- initially clean Mo(100) with 5.1 S atoms added per nm², recoil ejection of S from the surface, single trajectory, topmost S bonded to 5 Mo atoms of the slab and given 7.471 eV of kinetic energy along the outward normal, 0.79 nm² supercell, T = 0 K: r2SCAN molecular dynamics S kinetic energy perpendicular to the surface at 8.13 fs 6.73 eV, S kinetic energy perpendicular to the surface at 17.01 fs 5.29 eV, S kinetic energy perpendicular to the surface at 25.47 fs 3.85 eV, S kinetic energy perpendicular to the surface at 37.99 fs 2.21 eV, S kinetic energy perpendicular to the surface at 54.43 fs 1.37 eV, S kinetic energy perpendicular to the surface at 71.41 fs 0.93 eV